Simulation summary

We ran HSE06 on a (10-10)-oriented surface of NbPdSi in #189 (14.8 Å film) and found that its D(E) averaged from about 0.2 eV below to about 0.2 eV above EF is 0.391 states/eV per atom.
We ran HSE06 on a (11-20)-oriented surface of RhPt3 in #166 (5.5 Å film) and found that its D(E) averaged from about 0.2 eV below to about 0.2 eV above EF is 0.924 states/eV per atom.